Calculated properties

Q: What does DD-PBE0 on r2SCAN geometries give for nickel interstitial in amorphous HfAl2O5 (charge: 0, configurational average over supercells) (remark: not checked against measurements; a learned potential made the glass; an electronic state is unsure)?
A: The effective migration barrier over 10 Å, measured from the lowest site is 1.91 eV.

Q: What does DFT (r2SCAN) give for gold interstitial in amorphous Si2N2O (charge: 0, configurational average over supercells) (remark: not checked against measurements; a learned potential made the glass; charge or spin leaves the guest in some cells; a lower path may be missing)?
A: The effective migration barrier over 10 Å, measured from the lowest site is 2.43 eV.

Q: What does DD-PBE0 on r2SCAN geometries give for an additional W atom in carbon-doped oxide (SiCOH) with one methyl per Si atom (charge: 0, configurational average over supercells) (remark: not checked against measurements; the glass is a bond-switching model; a saddle is unconfirmed; a lower path may be missing; an electronic state is unsure)?
A: The effective migration barrier over 10 Å, measured from the lowest site is 4.79 eV.

Task: estimate the DFT (r2SCAN) result for iridium interstitial in amorphous TiSi2O6 (charge: +1, configurational average over supercells) (remark: not checked against measurements; a learned potential made the glass; a lower path may be missing).
Answer: effective migration barrier over 10 Å, measured from the lowest site 2.17 eV

Q: What does HSE06 on r2SCAN geometries give for a single Mn impurity atom in fluorosilicate glass (FSG) (SiOF) with 7% F (charge: +1, configurational average over supercells) (remark: not checked against measurements; the glass is a bond-switching model)?
A: The effective migration barrier over 10 Å, measured from the lowest site is 0.77 eV.

Task: estimate the DFT (r2SCAN) result for a single Rh interstitial in amorphous SiOₓ, x = 1.5 (charge: +1, configurational average over supercells) (remark: not checked against measurements; the glass is a bond-switching model; charge or spin leaves the guest in some cells; an electronic state is unsure; a lower path may be missing).
Answer: effective migration barrier over 10 Å, measured from the lowest site 3.19 eV

Q: What does PBEsol on r2SCAN geometries give for an extra Ca atom in amorphous Ta3N5 (charge +2, mean over cells) (remark: not checked against measurements; a learned potential made the glass; a lower path may be missing)?
A: The effective migration barrier over 10 Å, measured from the lowest site is 4.48 eV.